First-principles data

[r2SCAN meta-GGA] AlIn2PSb2 (Cm), external pressure of 2 GPa: lowest q = 0 optical phonon frequency ν_opt (minus sign if imaginary) = 48.83 1/cm